| compound | space group | case | theory | remark | result |
|---|---|---|---|---|---|
| K3ScCl6 | R-3 | Pb substituting for Sc, 1 in 4 | DFT (PBEsol) | - | total magnetic moment per cell 1 μB; highest spin magnetic moment among all atomic sites 0.207 μB |
| HfWN | P3m1 | - | DFT (PBEsol) | - | E_form -0.78 eV/atom |
| La5RuSn2 intermetallic | No. 55 | (010) facet, 12.5 Å film | DFT (PBEsol) | - | density of states N(E) averaged over approximately EF ± 0.2 eV 0.981 states/eV per atom |
| ScBi4SbTe9 | No. 8 | 2D form, 2 layers | MS-B86bl | doubtful | EA 4.54 eV |